CoCp(CO)2 → N$_2$O thermal ALD of Co on Co(0001), doses: 10 Pa for 2 s then 100 Pa for 10 s, with 5 s purges | a mean-field microkinetic model on optB88-vdW//rev-vdW-DF2 (worse than guessing on published processes) (remark: this model missed its lab check; the model has no sink for the precursor's carbon, so any that stays limits growth; self-limited growth) | net Co growth per cycle (400 °C) 4.0 atoms/nm²
thermal Co(iPr-amd)2–SiH$_3$N(CH$_3$)$_2$ ALD of CoSi$_2$ onto a CoSi$_2$(110) slab terminated by both Co and Si, doses: 10 Pa for 2 s then 100 Pa for 10 s, with 5 s purges, iPr-amd: N,N'-diisopropylacetamidinate | a mean-field microkinetic model on rev-vdW-DF2 (worse than guessing on published processes) (remark: this model missed its lab check; the precursor already loosens a ligand as it lands; the model has no sink for the precursor's carbon, so any that stays limits growth; no growth of CoSi2, with solid C favoured; that may be false, as this functional puts deposition too far uphill) | net Co growth per cycle (100 °C) 0.00 atoms/nm² | net Si growth per cycle (100 °C) 0.00 atoms/nm² | net Co growth per cycle (200 °C) 0.00 atoms/nm² | net Si growth per cycle (200 °C) 0.00 atoms/nm² | net Co growth per cycle (300 °C) 0.00 atoms/nm² | net Si growth per cycle (300 °C) 0.00 atoms/nm²